At the DFT (PBEsol) level, the (010) facet of rubidium yttrium cadmium arsenide (RbYCdAs₂) (Cmc2₁) (t_film = 22.5 Å) shows a surface energy of 0.93 J/m^2.

At the DFT (PBEsol) level, a neutral Ti interstitial in Ba2SnTiO6 (Amm2) (30-atom cell, from the pure elements) (remark: doubtful: it includes the strain energy of another functional's geometry) shows a defect formation enthalpy ΔHf of 2.74 eV.

According to DFT (PBEsol), Sn₃PtSe₄S₄ (C2/m) has an enthalpy of formation of -0.40 eV per atom.

According to DFT (PBEsol), ordered SnS₁.₅Te₀.₅ (R-3m) has a compression modulus of 37 GPa.

According to DFT (PBE), InAlSbBi (R3m) has an a-axis length of 4.624 Å and a c of 22.61 Å.

According to PET-OMat-S (machine-learned potential), cesium vanadium chromium fluoride (Cs₃VCr₂F₁₂) (Amm2) has a VRH shear modulus G of 15.91 GPa, an aggregate Young's modulus Y (VRH) of 40.16 GPa, a maximum zone-centre vibrational frequency of the computational cell of 584.4 cm⁻¹, a mixing enthalpy with respect to P-62m CsVF₄ and P-62m CsCrF₄ of 0.052 meV/atom, a Poisson's ratio (Hill) of 0.262 and a vL (polycrystal) of 3.571 km s⁻¹.

At the PBE+D3(BJ) level, a neutral Se vacancy (site 3 of 4) in ordered W₀.₇₅Mo₀.₂₅Se₂ (Pmm2) (24-atom simulation cell) shows a mean radial displacement of the defect's first coordination shell (positive outward) of -0.079 Å and a maximum atomic displacement in the host lattice of 0.098 Å.

At the DFT (PBE) level, Fe (Fm-3m) (remark: doubtful) shows a mean density of states in a window of roughly ±0.2 eV centred on EF of 1.603 states/eV per atom and an average band velocity magnitude at EF of 3.773 10⁵ m/s.